Simulation summary

With LDA (VWN), we obtain for InPdPtSc (space group F4̄3m) a density of electronic states g(E) within roughly 0.2 eV on either side of the Fermi level of 0.482 states/eV per atom and a mean carrier speed at the Fermi energy of 6.609 10⁵ m/s.
With DFT (LDA), we obtain for MgSr₃O (space group Pm3̄m) a min. optical phonon freq. at Γ (imag. as negative) of 88.09 1/cm.
Calculations on AuZr₂Y (space group P4mm) (lattice parameters set to YZr₂Ni values) with DFT-PBEsol yield a product of resistivity and electron mean free path in the ab plane of 11.26 10⁻¹⁶ Ω m² and a ρλ along the c-axis of 15.02 10⁻¹⁶ Ω m².
With PET-OMat-S (machine-learned potential), we obtain for BeRb₃KP₂ (space group R3m) a polycrystalline transverse sound velocity of 1.764 km s⁻¹ and a ΘD (elastic) of 177.6 K.
Calculations on Zr2Ti3MoC6 (space group P4/mmm) with GAM yield an atomic volume of 11.1 Å³/atom.
Calculations on thallium(I) orthovanadate (space group Imm2) (uniaxial [100] strain of -0.75%) with evGW@r2SCAN yield a calculated minimum direct band gap of 4.409 eV.
With rVV10, we obtain for BiAsSe₃ (space group R3m) a bulk modulus of 41 GPa.
With EAM (force field), we obtain for AlAuTi (space group F4̄3m) (remark: without LO-TO splitting) an ω_max(Γ) of 191 1/cm.
With vdW-DF-cx, we obtain for Ba2Nb2O7 (space group C2/m) an electron effective mass of 1.54 m_0.
With EAM (force field), we obtain for Co3PdNi8 (space group C2/m) an atomic volume of 11.3 Å³/atom.
Calculations on FePt₂Ir (space group Pmmm) with DFT (r2SCAN) (remark: not the ground state; doubtful; without LO-TO splitting) yield an ω_max(Γ) of 203 1/cm.
With r2SCAN+D3(BJ), we obtain for BSeF (space group P3m1) an a of 3.273 Å, a ρ of 3.831 g/cm3 and a mean nearest-neighbor separation of 1.600 Å.
Calculations on Pt₃TiZr₂GeSi₂ (space group Imm2) (+0.75% shear deformation between [010] and [001]) with DFT (r2SCAN) yield a mean nearest-neighbor separation of 2.566 Å, a shortest Ti nearest-neighbour distance of 2.546 Å and a distance from titanium to the furthest atom in its first coordination sphere of 2.553 Å.
With DFT-PBEsol, we obtain for K₄H₂SeSI₂ (space group Pm) an atomic volume of 31.2 Å³/atom.
Calculations on La6Al2O (space group Fm-3m) (-0.75% uniaxial strain along [110]) with HISS yield a density of electronic states g(E) within roughly 0.2 eV on either side of the Fermi level of 0.712 states/eV per atom, an energy difference ΔE with respect to the unstrained lattice of 0.352 meV/atom and a uniaxial normal stress (compression negative) of -0.538 GPa.
Calculations on BaZnGa2Si (space group I-4m2) with SevenNet-0 (machine-learned potential) yield a bulk modulus of 46 GPa.
With DFT (r2SCAN), we obtain for WCo3Al2 (space group P4/mmm) (+1.5% biaxial strain in the (001) plane, other dimensions held) a min. optical phonon freq. at Γ (imag. as negative) of 121.0 1/cm.
Calculations on Mg2Sc2Rh3 (space group R-3m) with HSE12 yield a calculated VBM–CBM gap of 0.00 eV.
Calculations on Ga4CO4 (space group I-4) with DD-PBE0+SOC yield a calculated minimum direct band gap of 4.189 eV.
With optB88-vdW, we obtain for ZnNi₂Sc₂ (space group Immm) (remark: doubtful: it includes the strain energy of another functional's geometry) a heat of formation of -0.55 eV per atom.
Calculations on MoWO₄ (space group R3m) with vdW-DF-C09 yield a heat of formation of -2.17 eV per atom.
Calculations on Mn₂SiMoC₄ (space group P3m1) with DFT-PBEsol yield a polycrystalline transverse sound velocity of 3.285 km s⁻¹ and a ΘD (elastic) of 499.2 K.
Calculations on InAl₃Mg₂O₈ (space group Cm) (lattice parameters set to Mg₂Al₃GaO₈ values) with DFT (r2SCAN) yield a mean nearest-neighbor separation of 1.892 Å and an average of the 6 shortest interatomic distances from the In site of 2.114 Å.
With DFT (LDA), we obtain for RuSrBa₂O₆ (space group I4/m) (remark: not the ground state) a total magnetic moment per atom of 0.18 μB/atom.
Calculations on ScSiSe₃ (space group R3̄) with HSE06+D3(BJ) yield an electron effective mass of 0.71 m_0.
Calculations on CsKS (space group P4/nmm) with MVS yield a calculated VBM–CBM gap of 3.37 eV.
With MACE-MPA-0 (machine-learned potential), we obtain for PtSr₃O₄ (space group I4/mmm) an atomic volume of 16.3 Å³/atom.
Calculations on AlLuY₂O (space group P4/mmm) with WC yield a calculated VBM–CBM gap of 0.00 eV.
Calculations on RbKNaRhH6 (space group P3m1) with DFT (r2SCAN) yield an a of 5.944 Å, a c-axis length of 5.604 Å, a ρ of 2.484 g/cm3 and a mean nearest-neighbor separation of 1.961 Å.
Calculations on WFe (space group Cmmm) with mBEEF yield a density of electronic states g(E) within roughly 0.2 eV on either side of the Fermi level of 1.049 states/eV per atom.
With DFT-PBEsol, we obtain for Ga₂ZnCu₃ (space group P4/mmm) (remark: doubtful: the cell is unstable against strain in DFT) an elastic constant C11 of 118.5 GPa, an elastic constant C12 of 133.9 GPa, an elastic constant C13 of 111.6 GPa, an elastic constant C33 of 167.4 GPa and an elastic constant C44 of 78.83 GPa.
With hybrid DFT (HSE06), we obtain for HfSr₂O₄ (space group Pbam) (+3% biaxial strain parallel to (001)) a calculated VBM–CBM gap of 4.99 eV.